DFT results

dissociative electron ionisation of an isolated SnOI molecule giving neutral SnI, O⁺ and 2 outgoing electrons by B2GP-PLYP-D3(BJ)//ωB97X-D3(BJ) (remark: not checked against measurements) => thermochemical threshold energy at 0 K 16.89 eV